Task: estimate the r2SCAN with spin–orbit coupling result for α-MoSi2 [I4/mmm] (remark: The undoped crystal's own electrons and holes change the coefficient by 10 μV/K or more up to 10²¹ per cm³ at 300 K, up to 10²¹ at 600 K and up to 10²¹ at 900 K, and the second set's often at heavier doping and lower temperature too. Those values hang on the overlap, and on giving electrons and holes the same relaxation time. HSE06 gives these bands no gap).
Answer: intrinsic a-axis thermopower at 300 K 9 uV/K, intrinsic a-axis thermopower at 600 K 18 uV/K, intrinsic a-axis thermopower at 900 K 27 uV/K, c-axis Seebeck coefficient αc (undoped, T = 300 K) -12 uV/K, c-axis Seebeck coefficient αc (undoped, T = 600 K) -24 uV/K and c-axis Seebeck coefficient αc (undoped, T = 900 K) -35 uV/K

Task: estimate the r2SCAN with spin–orbit coupling result for hexagonal InMgDy [P-62m] (remark: The undoped crystal's own electrons and holes change the coefficient by 10 μV/K or more up to 10²⁰ per cm³ at 300 K, up to 10²¹ at 600 K and up to 10²¹ at 900 K, and the second set's often at heavier doping and lower temperature too. Those values, of which some even have their sign reversed, hang on the overlap, and on giving electrons and holes the same relaxation time. r2SCAN can close a real gap. In the DFT code and without spin-orbit coupling, HSE06 gives these bands no gap).
Answer: 300 K thermoelectric power (TEP) without doping -15 uV/K, 600 K thermoelectric power (TEP) without doping -27 uV/K and 900 K thermoelectric power (TEP) without doping -28 uV/K